Calculated properties

Q: What does rev-vdW-DF2 give for the step ZrF4* + AlCl3* → AlCl3F* + ZrF3* on ZrAl3(110) (D0_23 structure, Al-terminated)?
A: The Zr-F distance in the transition state (breaking bond) is 2.94 Å, the F-Al distance in the transition state (forming bond) is 2.07 Å, the magnitude of the transition state's imaginary frequency (rigid slab) is 101 cm-1, the net Bader charge on the adsorbate in the transition state is -2.47 e and the zero-point correction to the forward barrier is -0.02 eV.